{"formula": "pair of neutral Ru and Pb atoms in vacuum", "case": "head-on approach along the lowest potential curve found, at the stated c.m. energy", "xc": "scalar-relativistic CCSD(T)", "remark": "not checked against measurements; lacks spin-orbit coupling, which matters here", "distance of closest approach at 1 eV [angstrom]": 1.996, "distance of closest approach at 3 eV [angstrom]": 1.914, "distance of closest approach at 100 eV [angstrom]": 1.259, "distance of closest approach at 300 eV [angstrom]": 1.001}
{"formula": "pair of neutral Os and Tl atoms in vacuum", "case": "head-on approach along the lowest potential curve found, at the stated c.m. energy", "xc": "scalar-relativistic ωB97M-V", "remark": "not checked against measurements", "distance of closest approach at 300 eV [angstrom]": 1.035, "distance of closest approach at 1000 eV [angstrom]": 0.788, "distance of closest approach at 3000 eV [angstrom]": 0.594}
{"formula": "pair of neutral Mn and Tc atoms in vacuum", "case": "head-on approach along the lowest potential curve found, at the stated c.m. energy", "xc": "scalar-relativistic CCSD(T)", "remark": "not checked against measurements; a point of its curve is missing", "distance of closest approach at 30 eV [angstrom]": 1.214}
{"formula": "pair of neutral Lu and Re atoms in vacuum", "case": "head-on approach along the lowest potential curve found, at the stated c.m. energy", "xc": "scalar-relativistic MP2", "remark": "not checked against measurements", "distance of closest approach at 300 eV [angstrom]": 0.970}
{"formula": "pair of neutral Re and Ir atoms in vacuum", "case": "head-on approach along the lowest potential curve found, at the stated c.m. energy", "xc": "scalar-relativistic LDA", "remark": "not checked against measurements", "distance of closest approach at 300 eV [angstrom]": 0.993, "distance of closest approach at 1000 eV [angstrom]": 0.767, "distance of closest approach at 3000 eV [angstrom]": 0.583}